Si–N bond cleavage by aqueous HF2⁻ in the silicon nitride cluster model Si(NH2)3-NH2, 3 further explicit waters, etchant at 1 mol/L, an alternative to the lowest path found, associative path by DLPNO-CCSD(T)/CBS//B3LYP-D4 plus ωB97M-V/SMD solvation (remark: this method missed its lab check; ωB97M-V's Si-N barriers are far below those from measured etch rates) -> Gibbs free energy barrier at 25 °C (largest rise from the reactants or any preceding minimum) 48.4 kJ/mol